First-principles data

Task: estimate the DFT-r2SCAN result for Pd4Cu3In in Im-3m.
Answer: heat of formation -0.28 eV atom⁻¹